Computed values

Q: What does r2SCAN ΔSCF on r2SCAN+rVV10 geometries give for a surface Zn atom (bonded to 3 O, and to C of the adsorbate; 1.2 Å below the adsorbate-free surface's top heavy atom) beside intact adsorbed acetylacetone (enol) on hydroxylated wz-ZnO(0001) (5.6 μ-OH nm⁻²) (areal coverage of 0.92 per square nanometer) (remark: the slab has an unscreened polarization field; the slab's own field lowers the top's lines by roughly 0.2 eV against the substrate's; at best metastable, as a reacted form is lower; a bond of the surface opens)?
A: The binding energy offset of the zinc 2p3/2 photoemission peak from the substrate's own peak is 0.28 eV and the initial-state contribution to the Zn 2p3/2 core-level shift relative to the substrate peak is 0.50 eV.